Calculated properties

r²SCAN gives the (10-10) surface of AuCoS2 [No. 166] (3.8 Å film) a work function of 5.56 eV.
HSE06 gives the (110) surface of Li2ZnSi [No. 216] (4.2 Å film) (remark: doubtful) a work function of 3.15 eV.
r²SCAN predicts that the (001) surface of dinickel boride (Ni2B) [No. 62] (12.5 Å film) has a work function of 4.89 eV.
HSE06 gives a film with its surfaces parallel to the (001) planes of Ag2In (about 12 Å thick ({0001} on the underlying hexagonal axes), with Au for the outermost In) a work function of 4.60 eV.
optPBE-vdW predicts that the (001) surface of SrZnGa2 [No. 63] (13.4 Å film) has a work function of 2.53 eV.
HSE06 gives the (001) surface of Mo3Al2C [P4132] (3.4 Å film) a work function of 4.13 eV.
r²SCAN gives the (101) surface of RhCo [No. 123] (10.5 Å film) a work function of 4.93 eV.
mBEEF gives a Br-for-Se substitution (3-fold site) in a sheet of arsenic triselenide (As2Se3) (1 in 27) (remark: doubtful) a work function of 4.67 eV.
PBEsol gives the (11-20) surface of Sc4InC2S [No. 187] (5.0 Å film) a work function of 3.37 eV.
PBEsol gives the (11-20) surface of CoAg3Cu2 [No. 156] (8.2 Å film) a work function of 4.34 eV.
r²SCAN gives the (010) surface of HfRuSi [Pnma] (8.1 Å film) a work function of 4.51 eV.
HSE06 gives a film with its surfaces parallel to the (100) planes of SrLa4Pt4 (about 10 Å thick (on the ordered crystal's own axes), with Y for the outermost La) a work function of 3.06 eV.
LDA predicts that the (010) surface of SrPd2Al [No. 59] (3.4 Å film) has a work function of 3.92 eV.
SCAN+rVV10 predicts that the (100) surface of ordered In0.5Al0.5S [No. 140] (11.7 Å film) has a work function of 5.29 eV.
N12 predicts that a film with its surfaces parallel to the (110) planes of TiRh8 (about 11 Å thick ({100} on the underlying cubic axes)) has a work function of 4.56 eV.
r²SCAN gives the (001) surface of La3Pt2Si4 [C2/m] (8.3 Å film) a work function of 3.57 eV.
PBEsol gives the (10-10) surface of Au2In6Sn [No. 164] (12.1 Å film) a work function of 4.12 eV.
r²SCAN predicts that the (001) surface of ZrNb2Mo2 [No. 63] (7.0 Å film) has a work function of 4.64 eV.
LDA predicts that the (100) surface of LaAg2Si2 [No. 139] (8.5 Å film) has a work function of 4.11 eV.
r²SCAN predicts that the (10-10) surface of NiZn2Al6 [No. 189] (17.9 Å film) has a work function of 4.50 eV.
PBEsol gives a film with its surfaces parallel to the (100) planes of Ru2Co3 (about 11 Å thick ({211} on the underlying cubic axes), with Cu for the outermost Ru) (remark: doubtful) a work function of 4.78 eV.
r²SCAN predicts that the (110) surface of L21 ZrNi2Sn (8.8 Å film) has a work function of 4.06 eV.
HISS gives the (100) surface of Ca2Ag [No. 139] (3.7 Å film) a work function of 3.29 eV.
PBEsol gives the (010) surface of WRh2 [No. 62] (6.5 Å film) a work function of 5.10 eV.
r²SCAN predicts that a film with its surfaces parallel to the (110) planes of ScPd (about 9 Å thick, with Hf for the outermost Sc) has a work function of 3.10 eV.
TM predicts that the (10-10) surface of Pt7Au2 [No. 162] (8.4 Å film) has a work function of 5.26 eV.
r²SCAN predicts that the (100) surface of KAu3Sn3 [No. 59] (9.3 Å film) has a work function of 3.86 eV.
HSE06 gives the (100) surface of Sr8Ag [No. 139] (20.5 Å film) a work function of 2.58 eV.
HSE06 predicts that the (110) surface of L21 YAg2In (9.7 Å film) has a work function of 3.84 eV.
r²SCAN predicts that the (001) surface of Zr2Zn3 [No. 63] (6.3 Å film) has a work function of 4.14 eV.
PBEsol predicts that the (100) surface of Ag2CuInS4 [No. 82] (11.2 Å film) has a work function of 5.37 eV.
r²SCAN gives the (100) surface of Ir8Pt [No. 139] (16.3 Å film) a work function of 4.93 eV.